Calculations on Ta2Hf2Ru [I4/mmm] with MACE-MPA-0 (machine-learned potential) yield a formation energy from the elements of -0.15 eV atom⁻¹. Calculations on BaPtCu4 [P-6m2] with GGA-PBEsol yield a formation energy from the elements of -0.15 eV atom⁻¹. With r²SCAN, we obtain for PbSnSeTe [Pmm2] a formation energy from the elements of -0.45 eV atom⁻¹. With PET-OMat-S+D3(BJ) (machine-learned potential), we obtain for AsSb3Se4Te2 [Pm] a formation energy from the elements of -0.16 eV atom⁻¹.